{"compound": "MgHf", "space_group": "P-3m1", "system": "no spin", "method": "DFT (r2SCAN)", "formation energy [eV/atom]": 0.04}
{"compound": "Pa2CrSi2", "space_group": "Cmmm", "method": "DFT (r2SCAN)", "formation energy [eV/atom]": -0.21}
{"compound": "Ca2CoO4", "space_group": "Fddd", "method": "DFT (r2SCAN)", "bulk modulus [GPa]": 97}
{"compound": "Ca2La6YNi3N9(010) surface", "space_group": "C2/m", "method": "DFT (r2SCAN)", "surface energy [J/m2]": 0.72}
{"compound": "HfSn", "space_group": "P213", "system": "(110) surface", "method": "DFT (PBEsol)", "work function [eV]": 4.46}
{"compound": "Hf6V2Ge", "space_group": "P-6m2", "method": "DFT (r2SCAN)", "formation energy [eV/atom]": -0.17}
{"compound": "Li3PO4", "space_group": "P-43n", "method": "DFT (r2SCAN)", "density [g/cm³]": 2.54, "energy above competing phases [meV/atom]": 116, "cohesive energy [eV/atom]": 4.91, "experimental value": "Li3PO4 (β, Pmn21): density 2.471 g/cm³ (powder, X-ray density, XRD Rietveld refinement)"}
{"compound": "Mn2Pd4As(113) surface", "space_group": "P-4m2", "method": "DFT (r2SCAN)", "work function [eV]": 4.63}
{"compound": "PdPS", "space_group": "Pbcn", "method": "r2SCAN+rVV10", "shear modulus [GPa]": 33, "Young's modulus [GPa]": 85}
{"compound": "Rh2Te6O15", "space_group": "R-3", "method": "HSE06+D3", "magnetic moment [μB/atom]": 0.00}
{"compound": "Fe8Ti3O18", "space_group": "P3", "method": "r2SCAN+U", "formation energy [eV/atom]": -2.15}
{"compound": "MnGeSi2N5", "space_group": "Cm", "method": "DFT (r2SCAN)", "calculated least direct gap [eV]": 0.32}